Calculated properties

We ran GGA-PBEsol on the (010) surface of PbSnS2 (#12) (film thickness 8.2 Å) and found that its electron affinity is 3.5 eV.

We ran MACE-MPA-0 (machine-learned potential) on Co substituting for Ge (site 1 of 2) in Ge3N4 (P31c) (1 in 12) and found that its substitution energy E_sub is 3.1 eV.

We ran rev-vdW-DF2 on TiAsSe4 (P2/m) and found that its atomic volume is 23 Å3/atom.

When the (100) surface of CsRbSb2S4 (#5) (film thickness 7.9 Å) is calculated with optPBE-vdW, the ionisation energy is 4.2 eV.

We ran GGA-PBEsol on the (100) surface of TiV3 (#129) (film thickness 6.0 Å) and found that its work function Φ is 3.7 eV.

When Pt2AgGa (#123) is calculated with r²SCAN, the lattice parameter a is 2.893 Å and the unit-cell parameter c is 7.356 Å.

We ran r²SCAN on Be2Si2PSbAs2 (#1) and found that its atomic volume is 20 Å3/atom.

When AgFeRh4Al2 (P4/mmm) is calculated with r²SCAN, the net magnetization is 0.6 μB/atom.

When the (010) surface of CsC (#62) (film thickness 7.4 Å) is calculated with GGA-PBEsol (remark: doubtful: the cells may differ in a second way, such as a distortion that only some of them made, so their differences needn't come from the stated change), the electron affinity is 0.8 eV.

When the (101) surface of Zr3Fe2Au (P4/mmm) (11.8 Å film) is calculated with GGA-PBEsol (remark: doubtful), the DOS near EF (about ±0.2 eV) is 1.001 states/eV per atom.

When CoInSn (#127) is calculated with HSE, the theoretical energy gap is 0.0 eV.

When AlBiTaNbO8 (P2) is calculated with r²SCAN, the theoretical energy gap is 2.8 eV.